Calculated properties

According to scalar-relativistic ωB97M-V, a two-atom system of uncharged F and Cd in free space (lowest state identified, spin-unrestricted SCF) (remark: unlike r2SCAN's) has a net number of unpaired spins (0.25 Å apart) of 1 and a net number of unpaired spins (0.3 Å apart) of 1. According to scalar-relativistic CCSD(T), a two-atom system of uncharged S and Cs in free space (lowest state identified, spin-unrestricted SCF) (remark: unlike r2SCAN's) has a net number of unpaired spins (0.6 Å apart) of 3. According to scalar-relativistic r2SCAN, an isolated pair of neutral La and Au atoms (lowest electronic state found, spin-unrestricted) has a net number of unpaired spins (0.9 Å apart) of 2, a net number of unpaired spins (1 Å apart) of 2, a net number of unpaired spins (1.1 Å apart) of 2, a net number of unpaired spins (1.2 Å apart) of 2, a net number of unpaired spins (1.3 Å apart) of 2 and a net number of unpaired spins (1.4 Å apart) of 2. According to scalar-relativistic r2SCAN, a two-atom system of uncharged Mo and Pt in free space (lowest state identified, spin-unrestricted SCF) has a net number of unpaired spins (0.35 Å apart) of 2, a net number of unpaired spins (0.4 Å apart) of 2, a net number of unpaired spins (0.45 Å apart) of 2, a net number of unpaired spins (0.5 Å apart) of 4, a net number of unpaired spins (0.6 Å apart) of 4 and a net number of unpaired spins (0.7 Å apart) of 4. At the scalar-relativistic r2SCAN level, a two-atom system of uncharged Ne and Sn in free space (lowest state identified, spin-unrestricted SCF) shows a net number of unpaired spins (1.8 Å apart) of 2, a net number of unpaired spins (2 Å apart) of 2, a net number of unpaired spins (2.2 Å apart) of 2, a net number of unpaired spins (2.4 Å apart) of 2, a net number of unpaired spins (2.6 Å apart) of 2 and a net number of unpaired spins (2.8 Å apart) of 2. At the scalar-relativistic Hartree-Fock level, a two-atom system of uncharged Zr and Pd in free space (lowest state identified, spin-unrestricted SCF) (remark: unlike r2SCAN's) shows a net number of unpaired spins (0.45 Å apart) of 2 and a net number of unpaired spins (0.7 Å apart) of 4. According to scalar-relativistic r2SCAN, a two-atom system of uncharged Co and W in free space (lowest state identified, spin-unrestricted SCF) has a net number of unpaired spins (1.3 Å apart) of 3, a net number of unpaired spins (1.4 Å apart) of 3, a net number of unpaired spins (1.5 Å apart) of 3, a net number of unpaired spins (1.6 Å apart) of 3 and a net number of unpaired spins (1.8 Å apart) of 3. According to scalar-relativistic MP2, a two-atom system of uncharged Tc and Ir in free space (lowest state identified, spin-unrestricted SCF) (remark: less sure, as one determinant describes the pair poorly; unlike r2SCAN's) has a net number of unpaired spins (1.8 Å apart) of 0.00. At the scalar-relativistic Hartree-Fock level, an isolated pair of neutral Sb and Bi atoms (lowest electronic state found, spin-unrestricted) (remark: unlike r2SCAN's) shows a net number of unpaired spins (0.7 Å apart) of 4 and a net number of unpaired spins (0.9 Å apart) of 2. According to scalar-relativistic r2SCAN, a two-atom system of uncharged Li and In in free space (lowest state identified, spin-unrestricted SCF) has a net number of unpaired spins (0.1 Å apart) of 2, a net number of unpaired spins (0.125 Å apart) of 2, a net number of unpaired spins (0.15 Å apart) of 2, a net number of unpaired spins (0.2 Å apart) of 2, a net number of unpaired spins (0.25 Å apart) of 2 and a net number of unpaired spins (0.3 Å apart) of 2. According to scalar-relativistic ωB97M-V, a two-atom system of uncharged Zr and Lu in free space (lowest state identified, spin-unrestricted SCF) (remark: unlike r2SCAN's) has a net number of unpaired spins (1.6 Å apart) of 1, a net number of unpaired spins (2.2 Å apart) of 1 and a net number of unpaired spins (2.4 Å apart) of 1. At the scalar-relativistic Hartree-Fock level, a two-atom system of uncharged Si and Cl in free space (lowest state identified, spin-unrestricted SCF) (remark: unlike r2SCAN's) shows a net number of unpaired spins (0.5 Å apart) of 1. According to scalar-relativistic r2SCAN, an isolated pair of neutral Kr and Bi atoms (lowest electronic state found, spin-unrestricted) has a net number of unpaired spins (2.4 Å apart) of 1, a net number of unpaired spins (2.6 Å apart) of 3, a net number of unpaired spins (2.8 Å apart) of 3, a net number of unpaired spins (3 Å apart) of 3, a net number of unpaired spins (3.25 Å apart) of 3 and a net number of unpaired spins (3.5 Å apart) of 3. According to scalar-relativistic MP2, a two-atom system of uncharged Se and Hf in free space (lowest state identified, spin-unrestricted SCF) (remark: unlike r2SCAN's) has a net number of unpaired spins (0.9 Å apart) of 0.00, a net number of unpaired spins (1.3 Å apart) of 2 and a net number of unpaired spins (1.4 Å apart) of 0.00. According to scalar-relativistic r2SCAN, a two-atom system of uncharged Ge and Sn in free space (lowest state identified, spin-unrestricted SCF) has a net number of unpaired spins (0.3 Å apart) of 0.00, a net number of unpaired spins (0.35 Å apart) of 2, a net number of unpaired spins (0.45 Å apart) of 2, a net number of unpaired spins (0.5 Å apart) of 2, a net number of unpaired spins (0.7 Å apart) of 2 and a net number of unpaired spins (0.8 Å apart) of 0.00. At the scalar-relativistic r2SCAN level, an isolated pair of neutral C and Cs atoms (lowest electronic state found, spin-unrestricted) shows a net number of unpaired spins (1 Å apart) of 1, a net number of unpaired spins (1.1 Å apart) of 1, a net number of unpaired spins (1.2 Å apart) of 1, a net number of unpaired spins (1.3 Å apart) of 1, a net number of unpaired spins (1.4 Å apart) of 1 and a net number of unpaired spins (1.5 Å apart) of 1. According to scalar-relativistic Hartree-Fock, a two-atom system of uncharged Li and Hf in free space (lowest state identified, spin-unrestricted SCF) (remark: unlike r2SCAN's) has a net number of unpaired spins (0.35 Å apart) of 5, a net number of unpaired spins (0.5 Å apart) of 3, a net number of unpaired spins (1.3 Å apart) of 3, a net number of unpaired spins (1.4 Å apart) of 3, a net number of unpaired spins (1.5 Å apart) of 3 and a net number of unpaired spins (1.6 Å apart) of 3. At the scalar-relativistic r2SCAN level, a two-atom system of uncharged B and In in free space (lowest state identified, spin-unrestricted SCF) shows a net number of unpaired spins (0.4 Å apart) of 0.00, a net number of unpaired spins (0.45 Å apart) of 2, a net number of unpaired spins (0.5 Å apart) of 2, a net number of unpaired spins (0.6 Å apart) of 2, a net number of unpaired spins (0.7 Å apart) of 2 and a net number of unpaired spins (0.8 Å apart) of 2. According to scalar-relativistic LDA, a two-atom system of uncharged Na and Te in free space (lowest state identified, spin-unrestricted SCF) (remark: unlike r2SCAN's) has a net number of unpaired spins (0.25 Å apart) of 1. At the scalar-relativistic LDA level, a two-atom system of uncharged Kr and W in free space (lowest state identified, spin-unrestricted SCF) (remark: unlike r2SCAN's) shows a net number of unpaired spins (2.2 Å apart) of 4. According to scalar-relativistic ωB97M-V, a two-atom system of uncharged S and Pd in free space (lowest state identified, spin-unrestricted SCF) (remark: unlike r2SCAN's) has a net number of unpaired spins (0.9 Å apart) of 0.00. At the scalar-relativistic LDA level, a two-atom system of uncharged Mn and Cs in free space (lowest state identified, spin-unrestricted SCF) (remark: unlike r2SCAN's) shows a net number of unpaired spins (1.5 Å apart) of 2 and a net number of unpaired spins (1.6 Å apart) of 2. At the scalar-relativistic LDA level, an isolated pair of neutral Sc and As atoms (lowest electronic state found, spin-unrestricted) (remark: unlike r2SCAN's) shows a net number of unpaired spins (1.3 Å apart) of 0.00. According to scalar-relativistic r2SCAN, an isolated pair of neutral Ar and Re atoms (lowest electronic state found, spin-unrestricted) has a net number of unpaired spins (3.5 Å apart) of 5.